Computed values

Task: estimate the r2SCAN result for a complex of a silicon dopant on a zinc site and a tin dopant on a zinc site in ZnO (zinc(II) oxide) (q = +2) (remark: such values missed their lab check, which had only other elements).
Answer: initial-state Zn 2p binding-energy shift from the perfect crystal (one atom 4.7 Å from the defect's centre) 0.87 eV